Simulation summary

Task: estimate the PBEsol on rescaled r2SCAN geometries result for a freestanding 1.3-nm-thick (0001)-oriented thin film of TaN [P$\bar{6}$m2, No. 187] (thickness 9 atomic layers, two Ta-terminated surfaces, plus an ordered top-side N adlayer, areal density 6.7 at./nm²) (remark: this method missed its lab check on elements' work functions).
Answer: work function Φ averaged over both faces 5.40 eV

Q: What does RPBE on rescaled r2SCAN geometries give for a freestanding NW (wire axis ∥ [2$\bar{1}$$\bar{1}$0], D = 0.49 nm) of Pd$_2$Al$_3$ [P$\bar{3}$m1, No. 164] (modeled as a periodic Al$_3$Pd$_2$ cell of 5 atoms) (remark: this method missed its lab check on elements' work functions; partly reconstructed from the ideal cut)?
A: The work function Φ is 3.84 eV.

Q: What does r2SCAN on rescaled PBEsol geometries give for a freestanding 0.69-nm-thick (100)-oriented thin film of Ni [Fm$\bar{3}$m, No. 225] (4-atomic-layer-thick film) (remark: this method missed its lab check on elements' work functions)?
A: The work function Φ is 4.92 eV.

Q: What does r2SCAN+rVV10 give for molybdenum (211) surface, bare before adsorption, with 6.2 × 10¹⁴ Br atoms/cm² adsorbed (periodic surface cell, 0.97 nm² in area) (remark: r2SCAN+rVV10's magnetism here may be an artefact; this method missed its lab check on level shifts)?
A: The WF is 4.74 eV and the Φ(modified) − Φ(unmodified) is 0.54 eV.

Task: estimate the rev-vdW-DF2 result for an adlayer of CH3O on Co/Si-terminated CoSi2(110) (1.21 nm² cell) (remark: the surface itself rearranges; at best metastable in rev-vdW-DF2; lies above a mixture of thinner and denser layers in rev-vdW-DF2).
Answer: φ (coverage 11.5 nm⁻²) 2.85 eV and average Bader charge per adsorbate at a coverage of 11.5 nm⁻² -0.80 e

Q: What does rev-vdW-DF2 give for an adlayer of dmap on Al/Cu-terminated θ-CuAl2(101) (1.41 nm² cell, dmap: 1-dimethylamino-2-propoxide) (remark: the surface itself rearranges; at best metastable in rev-vdW-DF2; lies above a mixture of thinner and denser layers in rev-vdW-DF2)?
A: The φ (coverage 2.8 nm⁻²) is 2.49 eV and the average Bader charge per adsorbate at a coverage of 2.8 nm⁻² is -0.96 e.

Q: What does rev-vdW-DF2//r2SCAN+rVV10 give for F-covered HfN(100) at a coverage of 4.9 F atoms/nm², starting from the clean surface (periodic surface cell, 0.81 nm² in area) (remark: r2SCAN+rVV10's magnetism here may be an artefact)?
A: The WF is 5.32 eV and the Φ(modified) − Φ(unmodified) is 2.48 eV.

Task: estimate the rev-vdW-DF2//r2SCAN+rVV10 result for initially bare Au(100), after adsorbing 3.0 S per nm² (1.34 nm² cell) (remark: r2SCAN+rVV10 missed its lab check on level shifts).
Answer: WF 5.39 eV and Φ(modified) − Φ(unmodified) 0.09 eV

Task: estimate the PBEsol on rescaled r2SCAN geometries result for a free-standing 0.48 nm diameter [110] nanowire of Al3Zr [I4/mmm] (D023 structure, 6 atoms per repeat, as Al4Zr2) (remark: this method missed its lab check on elements' work functions).
Answer: work function Φ 3.96 eV

Q: What does RPBE on rescaled r2SCAN geometries give for a free-standing 1.04 nm diameter [110] nanowire of TaC [Fm-3m] (24 atoms per repeat, as Ta12C12) (remark: this method missed its lab check on elements' work functions)?
A: The work function Φ is 4.45 eV.

Task: estimate the r²SCAN result for a freestanding 0.36-nm-thick (101)-oriented thin film of Os$_2$Al$_3$ [I4/mmm, No. 139] (atomic layers: 6, termination: Al on both faces, as-cut spacing to next Al layer: 0.59 Å) (remark: this method missed its lab check on elements' work functions).
Answer: work function Φ 3.65 eV

Task: estimate the r²SCAN result for a freestanding NW (wire axis ∥ [010], D = 2.04 nm) of NiSi [Pnma, No. 62] (modeled as a periodic Ni$_{46}$Si$_{46}$ cell of 92 atoms) (remark: this method missed its lab check on elements' work functions).
Answer: work function Φ 4.74 eV